band alignment (HSE06, as a correction to r²SCAN+U+rVV10) gives the (001) surface of CaMg5Ni2O8 (I4/mmm) (against: Si) (remark: from the mean of two faces 0.6 eV apart) an electron barrier height Φe from Si at the most stable surface calculated with HSE06 of 3.66 eV, a hole barrier height from Si (HSE06, most stable facet) of -0.03 eV and a HSE06 carrier barrier min(ΔEc, ΔEv) from Si of -0.03 eV.